Calculated properties

formula; symmetry; case; method; remark; result
free-standing (-101) slab of monoclinic (P21/c) ZrO2 with 8 cation layers; -; 3 substitutional (NH)_O per 35 Å² of each surface; HSE06 on r²SCAN+rVV10 geometries; "not checked against measurements; sensitive to the arrangement of H; the k-mesh can miss a band edge"; "ionization energy averaged over both surfaces 5.38 eV; electron affinity averaged over both surfaces 0.78 eV; theoretical bandgap (counting any surface states) 4.61 eV"
O vacancy in low-density a-InGaZnO4 (density 5.53 g/cm³); -; sample-averaged value; HISS + transition-state theory with r²SCAN prefactors; "a learned potential made the glass; not checked against measurements"; "log₁₀ D_q (cm² s⁻¹), q = +2, at 100 °C -22.7; log₁₀ D_q (cm² s⁻¹), q = +2, at 200 °C -18.1; log₁₀ D_q (cm² s⁻¹), q = +2, at 300 °C -15.1; log₁₀ D_q (cm² s⁻¹), q = +2, at 400 °C -13.0"
phosphosilicate glass with one P to eight Si (modelled as Si32P4O74); -; one H2O molecule; transition-state theory on rev-vdW-DF2 on r²SCAN+rVV10 geometries; "not checked against measurements; the glass is a bond-switching model; may hold only below about 10^4 Pa; uncertain by an order of magnitude or more; a real film may be far more permeable; in some cells a lower path may be missing, or one of the path's saddles is unconfirmed, so the barrier may be too low"; log10 of the permeability coefficient in mol/(m·s·Pa) at infinite dilution and 25 °C, median over 5 simulation cells -21.9
α-Al2O3; -; oxygen vacancy (VO), charge 0, atom: O with 4 Al at 1.86 to 1.96 Å, 2.5 Å from the defect; PBEsol ΔSCF on r²SCAN geometries; such values missed their lab check; E_B(O 1s) − E_B(O 1s, perfect crystal) -0.02 eV
amorphous SiO2 surface bearing 4.1 OH groups per nm²; -; "reaction O-H* + Mo(NMe2)4 → O-Mo(NMe2)3* + HNMe2 (Mo(NMe2)4 = tetrakis(dimethylamido)molybdenum) at a full inhibitor layer of (dimethylamino)trimethylsilane (bound by SiMe3(NMe2) + H* → SiC3H9* + C2H7N; 2.8 per nm²), in-plane cell area 1.45 nm², pressure of the gas 10 Pa"; transition-state theory on r²SCAN+rVV10; "not checked against measurements; from a constrained structure, not a true saddle; one patch of a glass that a learned potential made; the slab has a lower form; with estimated vibrations"; "Arrhenius parameter E_a for the rate constant from the adsorbed state at 250 °C 2.41 eV; log10 A (s⁻¹), reaction from the adsorbed state, 250 °C 9.9; log10 of the surface reaction rate constant relative to the adsorbed state, k in s⁻¹, T = 250 °C -13.4; log10 k_r (reverse reaction, k_r in s⁻¹) at 250 °C 5.4; log10 of the reactive sticking coefficient at 250 °C -28.2"
gaseous LaH; -; name: lanthanum monohydride; r²SCAN-D4//ωB97X-D3(BJ); "not checked against measurements; not a one-electron transition, so may not be a spectrum's first strong band"; ionisation energy (vertical) 5.65 eV
the gas-phase dissociation RuH2(CO)3 → RuH2(CO)2 + CO; -; -; CCSD(T)//ωB97X-D3(BJ); not checked against measurements; D_0 1.55 eV
surface-bound SiBrCl2 on silicon-terminated Mo5Si3(110); -; -; r²SCAN+rVV10//rev-vdW-DF2; the same calculation in rev-vdW-DF2 missed its lab check; ΔE_f [HCl(g)/SiH4(g)/HBr(g)/H2(g) reference] -3.64 eV
ordered Ga0.125Al0.875N; Cm; lanthanum replacing aluminum (LaAl), ordered alloy, Wyckoff position 2a, coordinated by 4 N at an average distance of 1.90 Å; r²SCAN with HSE06 band edges + a polaron self-interaction correction; such peaks were too low in GaN; emission peak energy for radiative electron capture in charge state +1 3.66 eV
4H-SiC; -; titanium replacing carbon (TiC), 4H crystal, +2 charged defects at 1E20 cm^-3, Ti relaxes away from the C h-site, interstitial-like with an adjacent vacancy, no scattering by free electrons or holes, direction-averaged; r²SCAN + T-matrix and Boltzmann transport; "this method missed its lab check on dopants that give free carriers; the defect's scattering is probably a little low"; "lattice thermal conductivity (LTC) at T = 200 K 269 W/mK; lattice thermal conductivity (LTC) at T = 400 K 115 W/mK; lattice thermal conductivity (LTC) at T = 600 K 79.4 W/mK"
beta-Si3N4; -; hydrogen-oxygen pair (H_i–O_i), in the q = +1 charge state; DFT-r2SCAN; -; "N Bader charge (one atom, 1.7 Å from the defect center) -1.45 e; N Bader charge (one atom, 2.3 Å from the defect center) -2.30 e; Si Bader charge (one atom, 2.4 Å from the defect center) 3.06 e; Si Bader charge (one atom, 2.6 Å from the defect center) 3.06 e; N Bader charge (one atom, 2.6 Å from the defect center) -2.31 e; N Bader charge (one atom, 2.7 Å from the defect center) -2.30 e"
the gas-phase dissociation Bi(vinyl)⁻ → Bi⁻ + C2H3; -; -; ωB97M-V//ωB97X-D3(BJ); not checked against measurements; D(0 K) 2.23 eV
reaction Ir(MeCp)(cod)* → Ir(cyclo[CCH2CH2CHCHCH2CH2CH])(MeCp)* + H* on Ir(211); -; cod: 1,5-cyclooctadiene; optB88-vdW//rev-vdW-DF2; this method puts whole depositions too far uphill; reaction energy with each species adsorbed separately -1.32 eV
RuAl; Pm-3m; freestanding (110) thin film (t = 0.63 nm), 3 atomic layers thick, top surface covered by an ordered hydrogen overlayer at 7.9 atoms nm⁻²; DFT-r2SCAN; "this method missed its lab check on elements' work functions; magnetic here, unlike the bulk, perhaps spuriously"; average work function of the top and bottom surfaces 4.84 eV
gas-phase reaction Hf(CH3)2Cp2 + SiH(OSiH3)3 → Hf(Si(OSiH3)3)(CH3)Cp2 + CH4; -; "second reactant: a molecular model of a hydride; surface modeled: silica"; transition-state theory with Eckart tunneling on ωB97M-V//ωB97X-D3(BJ); not checked against measurements; "log₁₀ reaction probability per collision (100 °C, high-pressure limit) -24.0; log₁₀ reaction probability per collision (200 °C, high-pressure limit) -20.6; log₁₀ reaction probability per collision (300 °C, high-pressure limit) -18.4; log₁₀ reaction probability per collision (400 °C, high-pressure limit) -16.8"
Ga2O3 in the amorphous phase; -; O atom (bonded to 3 Ga at 1.91 to 2.02 Å), sample 2, generated by quenching, no defect introduced; LAK on r²SCAN geometries; "such values missed their lab check; a learned potential made the glass"; ¹⁷O C_Q 5.15 MHz